SnPbSi4Ge6 (space group C2); rVV10; ΔH$_{mix}$ relative to SnSi$_2$Ge$_3$ (C2221) and PbSi$_2$Ge$_3$ (C2221) 1.307 meV per atom